SCAN+rVV10 predicts that the (001) SrGeN$_{2}$ surface (P2$_{1}$/c, #14) (10.5 Å thick film) (remark: doubtful: it includes the strain energy of another functional's geometry) has an E$_{surf}$ of 1.42 J m⁻².
MVS predicts that the (10-11) surface of Pt3Ag2 (R-3m) (9.6 Å film) has a computed E$_{g}$ of 0.00 eV.
HSE06 predicts that a Si$_{In}$ center (4-fold site) in Ba$_{2}$AuIn$_{3}$Al$_{4}$ (P$\bar{4}$m2, #115) (6.67% Si substitution) has a D(E) averaged from about 0.4 eV below to about 0.4 eV above E$_{F}$ of 0.325 states/eV per atom.
HSE06 gives a neutral Ni$_{S}$ center in Ta$_{3}$NiS$_{6}$ (P6$_{3}$22, #182) (40-atom supercell) a D(E) averaged from about 0.4 eV below to about 0.4 eV above E$_{F}$ of 0.258 states/eV per atom, a spin polarization ratio near the Fermi energy of 15.54 %, a net spin magnetic moment per cell of 6.588 μ_B and a maximum atom-resolved spin moment of 1.463 μ_B.
HISS predicts that the (100) YbMn$_{2}$Ge$_{2}$ surface (I4/mmm, #139) (5.8 Å thick film) has a D(E) averaged from about 0.2 eV below to about 0.2 eV above E$_{F}$ of 0.320 states/eV per atom, a spin polarization ratio near the Fermi energy of -6.15 % and a maximum atom-resolved spin moment of 3.731 μ_B.
HSE12 predicts that a neutral Vac$_{Br}$ center in a sheet of ScOBr (24-atom supercell) has an IP of 4.61 eV.
PBEsol gives a neutral Ni$_{Ti}$ center (15-fold site) in Ti$_{10}$NiSnSb$_{4}$ (C2, #5) (relative to the pure elements, supercell of 32 atoms) an E$_{form}$ of 1.03 eV.
r2SCAN gives a neutral Vac$_{Al}$ center (next to 4 Al, 2 Cu, 6 Ni and 2 Ti) in TiNi$_{2}$CuAl$_{2}$ (Amm2, #38) (24-atom supercell) a mean outward NN displacement Δr around the defect of 0.006 Å and a maximum host-atom displacement of 0.443 Å.
AK13 predicts that a neutral Vac$_{P}$ center (site 2 of 2) in Ga$_{5}$P$_{3}$As$_{2}$ (Imm2, #44) (50-atom supercell) has a net spin magnetic moment per cell of 1.002 μ_B and a maximum atom-resolved spin moment of 0.311 μ_B.
r2SCAN predicts that substitutional vanadium on the tungsten site in WCo$_{5}$ (P$\bar{6}$2m, #189) (on 1 of 6 sublattice sites) (remark: doubtful) has a substitution energy E$_{sub}$ of -0.77 eV.
LDA predicts that a neutral B$_{i}$ center in Nb$_{7}$Au (P4/mmm, #123) (supercell of 32 atoms, under gold-rich conditions) (remark: doubtful: it includes the strain energy of another functional's geometry) has an E$_{form}$ of 0.19 eV.
LDA predicts that the (110) WCr surface (Pm$\bar{3}$m, #221) (8.5 Å thick film) has a work function Φ of 5.12 eV.
PET-MAD-S 1.6 (machine-learned potential) predicts that the (110) Nb$_{3}$Rh surface (Fm$\bar{3}$m, #225) (9.0 Å thick film) has an E$_{surf}$ of 2.38 J m⁻².
r2SCAN gives the (11$\bar{2}$0) KScSeTe surface (R3m, #160) (4.1 Å thick film) an IP of 5.24 eV.
r2SCAN+SOC predicts that the (100) BaIrGe surface (P4/nmm, #129) (4.2 Å thick film) has a work function Φ of 2.57 eV.
LDA predicts that Sn substituting for Zn in Y2ZnAl (Amm2) (1 in 6) (remark: doubtful: it includes the strain energy of another functional's geometry) has a substitution energy E$_{sub}$ of -0.99 eV.